orthorhombic Co$_3$NiCa$_2$Sr$_2$ (space group Pmm2), superlattice with 1/1 periodicity by DFT (LDA) => density of states within about 0.4 eV of the Fermi level 1.121 states/eV per atom, spin polarisation near the Fermi level -34.28 %, largest spin moment on one atom 0.789 μB
hexagonal ordered Pd$_2$Te$_{0.5}$S$_{0.5}$ (space group P$\bar{6}$m2), superlattice with 1/1 periodicity by DFT-PBEsol => density of states within about 0.4 eV of the Fermi level 0.558 states/eV per atom, shear modulus (Hill average) 22.05 GPa, Young's modulus (Hill average) 62.85 GPa, highest zone-centre vibration of the computed cell 205.3 cm⁻¹, Poisson's ratio (Hill average) 0.425, longitudinal speed of sound in a polycrystal 4.246 km/s
monoclinic AgNiCu$_2$Co$_2$ (space group Cm), superlattice with 2/2 periodicity by vdW-DF-cx => density of states within about 0.4 eV of the Fermi level 0.893 states/eV per atom, spin polarisation near the Fermi level -57.53 %, largest spin moment on one atom 1.622 μB
PtAuNiGa (space group P4/mmm), 2 + 2 superlattice by DFT-r2SCAN (remark: doubtful) => density of states within about 0.4 eV of the Fermi level 0.679 states/eV per atom
tetragonal AuSrP (space group I$\bar{4}$m2) by DFT (LDA) => density of states within about 0.4 eV of the Fermi level 0.247 states/eV per atom
cubic ordered RuSi$_{0.5}$Ge$_{0.5}$ (space group Fm$\bar{3}$m), superlattice with 1/1 periodicity by rSCAN => density of states within about 0.4 eV of the Fermi level 0.170 states/eV per atom
monoclinic MoZrSe$_4$ (space group Cm) by DFT (LDA) => density of states within about 0.4 eV of the Fermi level 0.614 states/eV per atom
monoclinic RhCoLa$_2$Sr$_2$ (space group C2/m), superlattice with 2/2 periodicity by DFT-HSE06 => density of states within about 0.4 eV of the Fermi level 0.712 states/eV per atom
orthorhombic Pd$_2$Pt$_2$WMo (space group Pmm2), superlattice with 2/2 periodicity by MS-B86bl => density of states within about 0.4 eV of the Fermi level 0.566 states/eV per atom
hexagonal ZrS (space group P6$_3$/mmc) by DFT-r2SCAN => density of states within about 0.4 eV of the Fermi level 0.380 states/eV per atom
orthorhombic Pt$_6$FeCr (space group Pmma), superlattice with 2/2 periodicity by WC => density of states within about 0.4 eV of the Fermi level 1.092 states/eV per atom, spin polarisation near the Fermi level 12.94 %, largest spin moment on one atom 3.344 μB
tetragonal Ni$_3$Pt$_2$Pd$_2$Mn (space group I4mm), superlattice with 1/1 periodicity by DFT-r2SCAN => density of states within about 0.4 eV of the Fermi level 0.857 states/eV per atom, spin polarisation near the Fermi level -54.07 %, largest spin moment on one atom 3.898 μB
Zr2HfTiSi4 (space group Pm), 1 + 1 superlattice by DFT-r2SCAN => density of states within about 0.4 eV of the Fermi level 0.311 states/eV per atom
cubic AuAg (space group Pm$\bar{3}$m), superlattice with 1/1 periodicity by sX-LDA => density of states within about 0.4 eV of the Fermi level 0.224 states/eV per atom
V6PdPt (space group Pm-3), 1 + 1 superlattice by revTPSS => density of states within about 0.4 eV of the Fermi level 1.276 states/eV per atom
tetragonal UCaSi$_4$ (space group I$\bar{4}$m2), superlattice with 1/1 periodicity by mTASK => density of states within about 0.4 eV of the Fermi level 0.715 states/eV per atom, spin polarisation near the Fermi level 42.13 %, largest spin moment on one atom 2.427 μB